Formula & Space group & Case & Method & Result \\
\hline
trigonal Cs$_4$Au$_6$S$_5$ & P31m, No. 157 & Ba incorporated on the Cs sublattice (15-fold site), 12.5% Ba-doped & r²SCAN & unit cell dimension a 10.45 angstrom; c 5.153 angstrom; average distance from the dopant site to its 15 nearest neighbors 3.934 angstrom; relative variation of the volume per atom -2.886 % \\
rutile VO$_2$ & - & (100) slab, film thickness 6.8 Å & PBEsol & magnetic moment per atom 0.33 μ_B/atom \\
CuPt-ordered In$_{0.5}$Al$_{0.5}$P & R3m, No. 160 & (11$\bar{2}$0) slab, film thickness 10.1 Å & PBE & IP 5.46 eV \\
orthorhombic Si$_2$CN$_4$ & Aea2, No. 41 & (100) slab, film thickness 13.8 Å & PBE & mean NN distance 1.490 angstrom; film thickness (nucleus to nucleus) 12.29 angstrom; shortest interatomic distance 1.201 angstrom \\